| Formula | Space group | Functional | Result |
|---|---|---|---|
| AgZn7 | Fm-3m | r²SCAN | electrons per atom (filled shells, Ag 4d) 9.8; band centre from the Fermi level (filled shells, Ag 4d) -5.87 eV; electrons per atom (filled shells, Zn 3d) 10; band centre from the Fermi level (filled shells, Zn 3d) -8.02 eV |
| In2TeSe2 | C2/m | r²SCAN+rVV10 | electrons per atom (filled shells, In 5s) 1.1; band centre from the valence band top (filled shells, In 5s) -6.03 eV; electrons per atom (filled shells, In 5p) 1.6; electrons per atom (filled shells, Te 5s) 1.7; band centre from the valence band top (filled shells, Te 5s) -10.76 eV; electrons per atom (filled shells, Te 5p) 4.3 |
| ScNiCu | Cmcm | r²SCAN | electrons per atom (filled shells, Sc 3d) 1.9; band centre from the Fermi level (filled shells, Sc 3d) -2.12 eV; electrons per atom (filled shells, Ni 3d) 8.9; band centre from the Fermi level (filled shells, Ni 3d) -1.92 eV; electrons per atom (filled shells, Cu 3d) 9.7; band centre from the Fermi level (filled shells, Cu 3d) -3.22 eV |
| GaWMoO6 | Pc | r²SCAN+U | electrons per atom (filled shells, Mo 4d) 3.7; band centre from the valence band top (filled shells, Mo 4d) -3.76 eV; electrons per atom (filled shells, O 2p) 4.9; band centre from the valence band top (filled shells, O 2p) -4.02 eV |
| Sc2IrIn | P4/mmm | r²SCAN | electrons per atom (filled shells, Sc 3d) 1.8; band centre from the Fermi level (filled shells, Sc 3d) -2.64 eV; electrons per atom (filled shells, Ir 5d) 8.1; band centre from the Fermi level (filled shells, Ir 5d) -3.48 eV; electrons per atom (filled shells, In 5s) 1.2; band centre from the Fermi level (filled shells, In 5s) -5.96 eV |
| Nb6Mo5Ru | Immm | r²SCAN | electrons per atom (filled shells, Nb 4d) 4.1; band centre from the Fermi level (filled shells, Nb 4d) -2.32 eV; electrons per atom (filled shells, Mo 4d) 5.3; band centre from the Fermi level (filled shells, Mo 4d) -2.11 eV; electrons per atom (filled shells, Ru 4d) 7.2; band centre from the Fermi level (filled shells, Ru 4d) -2.84 eV |
| Ba4PtAg | P4/mmm | r²SCAN | electrons per atom (filled shells, Ba 5p) 6.0; band centre from the Fermi level (filled shells, Ba 5p) -14.62 eV; electrons per atom (filled shells, Pt 5d) 9.5; band centre from the Fermi level (filled shells, Pt 5d) -3.00 eV; electrons per atom (filled shells, Ag 4d) 9.9; band centre from the Fermi level (filled shells, Ag 4d) -5.23 eV |
| Ba6Ag2AuO | P2_1/c | r²SCAN | electrons per atom (filled shells, Ba 5p) 6.0; band centre from the Fermi level (filled shells, Ba 5p) -14.43 eV; electrons per atom (filled shells, Ag 4d) 9.9; band centre from the Fermi level (filled shells, Ag 4d) -4.81 eV; electrons per atom (filled shells, Au 5d) 9.8; band centre from the Fermi level (filled shells, Au 5d) -4.93 eV |